{"compound": "Y4Ru3In", "space_group": "P4/mmm", "method": "PBEsol+DMFT", "maximum long-time d-shell magnetic moment in the paramagnetic phase [μ_B]": 0.134, "largest instantaneous d-electron local moment [μ_B]": 1.488, "quasiparticle mass enhancement": 1.104}
{"compound": "Cd4S3Te", "space_group": "Cm", "system": "-0.5% uniaxial strain along [100]", "method": "HSEsol+SOC", "V/N [Å³ per atom]": 26.7}
{"compound": "Li2Ga2Se3Te", "space_group": "C2", "method": "DD-r²SCANH+SOC", "theoretical band gap [eV]": 3.32}
{"compound": "GaNbO4", "space_group": "C2/m", "method": "r²SCAN", "lowest zone-center optical phonon frequency (negative if imaginary) [1/cm]": 110.8, "Tr(κL)/3 at 300 K [W/(m·K)]": 9.125, "mean phonon thermal conductivity κph at 300 K, excluding phonon-isotope scattering [W/(m·K)]": 9.142}
{"compound": "WMo3", "space_group": "Cmmm", "method": "GGA-PBEsol", "lowest zone-center optical phonon frequency (negative if imaginary) [1/cm]": 103.8, "e-ph coupling constant": 0.390, "electron MFP at 300 K [nm]": 13.21}
{"compound": "stannite Cu2ZnSiTe4", "space_group": "I-42m", "method": "B3LYP", "theoretical min. direct gap [eV]": 1.260, "experiment": "band gap = 1.47 eV (stannite, 300 K, direct)"}
{"compound": "HfZrSe3Te", "space_group": "P3m1", "method": "optPBE-vdW", "D(E) averaged from about 0.2 eV below to about 0.2 eV above EF [states/eV per atom]": 0.187}
{"compound": "ilmenite CdSnO3", "method": "LDA", "V/N [Å³ per atom]": 12.8}
{"compound": "Si2Ge3C", "space_group": "Imm2", "system": "at 20 GPa", "method": "HSE", "remark": "without LO-TO splitting", "ω_max(Γ) [1/cm]": 776}
{"compound": "Ba4BiTe2Br", "space_group": "I4/mmm", "method": "HSE", "lowest zone-center optical phonon frequency (negative if imaginary) [1/cm]": 40.41}
{"compound": "Zr5Ru3", "space_group": "P4/mmm", "system": "ε_[110] = -1.5%, uniaxial", "method": "WC", "theoretical band gap [eV]": 0.00}
{"compound": "Na3WO3F3", "space_group": "R3", "system": "ε_[0001] = +2.4%, uniaxial", "method": "HSE", "theoretical band gap [eV]": 6.18}
{"compound": "MgZnHgO3", "space_group": "P2/m", "method": "MS2", "theoretical min. direct gap [eV]": 0.995}
{"compound": "Mn2FeNi", "space_group": "Pmm2", "method": "r²SCAN-L", "D(E) averaged from about 0.4 eV below to about 0.4 eV above EF [states/eV per atom]": 1.330}
{"compound": "NbPt3", "space_group": "P4/mmm", "method": "r²SCAN", "Debye temperature from elastic constants [K]": 299.9}
{"compound": "CdSn2Se3", "space_group": "P-3m1", "method": "MACE-MPA-0 (machine-learned potential)", "remark": "without LO-TO splitting", "ω_max(Γ) [1/cm]": 150}